Computed values

Q: What does HSE06 on r²SCAN geometries give for a Ga atom (bonded to 5 O at 1.86 to 2.08 Å) in amorphous InGaZnO4 (cooled at 270 K/ps) (defect-free, quenched sample 1) (remark: such values missed their lab check; a learned potential made the glass)?
A: The ⁷¹Ga C_Q is 17.2 MHz.

Q: What does GGA-PBEsol give for the Ag solute atom at the (100) surface of copper in Fm-3m, #225 (unreconstructed vicinal (9 -1 1) surface, steps along [011], terrace width 11.4 Å, one Ag per 7.6 Å of step length, Ag substituting for a step-edge Cu atom)?
A: The vertical distance above the unrelaxed step edge is 0.19 Å, the in-plane offset Δx from the unrelaxed step edge in the step-down direction is -0.01 Å and the minimum Ag-Cu distance is 2.59 Å.

Q: What does ωB97X-D3(BJ) give for gaseous WF6⁻ (doublet, anion of: tungsten hexafluoride)?
A: The zero-point vibrational energy (ZPVE) is 0.302 eV, the lowest harmonic vibrational frequency is 22 cm⁻¹ and the highest harmonic frequency is 692 cm⁻¹.

Task: estimate the ωB97X-D3(BJ) result for the gas-phase abstraction NbH3Cp2 + H → NbH2Cp2 + H2.
Answer: change in entropy from reactants to products at 298 K and 1 bar 25.2 J/(mol K) and reaction zero-point energy change ΔE$_{ZPE}$ 0.5 kJ/mol